Calculated properties

crystal  space group  functional  remark  net magnetization [μB/atom]
Be3 Se4 Zn1  C2, #5  r2SCAN+rVV10  -  0.0
Ba4 Fe1 La8 O20 Zn3  P-42m, #111  r2SCAN+U  the magnetic order is undecided  0.1
At2 Ca1 Cs2 I2  I4/mmm, #139  r2SCAN+rVV10  -  0.0
LiCoV4O8  R-3m  DFT (r2SCAN)  -  0.3
Nd2 Ni2 Sn1  Immm, #71  DFT (r2SCAN)  4f moments left out  0.0
Ba1 N3 Sc1  Cmme, #67  r2SCAN+rVV10  -  0.0
pre-perovskite lead titanate  I4/m, #87  hybrid DFT (HSE06)  -  0.0
Be1 F4 Hg2  P2/c, #13  DFT (r2SCAN)  -  0.0
Al7 As5 Se3  Pmc21, #26  r2SCAN+rVV10  -  0.0
Ir1 Ni2 O8 Pt1  Cmm2, #35  hybrid DFT (HSE06)  the magnetic order is undecided  0.0
α-strontium manganite  P63/mmc, #194  r2SCAN+U  -  0.0
Cd4 Li8 Pb1 Sn3 Te16  P-4m2, #115  r2SCAN+rVV10  -  0.0